Cs4HF3 (Pm-3m), neutral Cs vacancy (next to 6 F), 32-atom cell, from the pure elements by DFT-LDA (remark: doubtful: it includes the strain energy of another functional's geometry) → formation energy 3.7 eV